Q: What does PBEsol give for indium gallium phosphide (In5GaP6) (P3m1, No. 156) (+1% (0001) biaxial strain)?
A: The E(ε) − E(0) is 2.160 meV/atom and the mean biaxial stress (tension positive) is 1.394 GPa.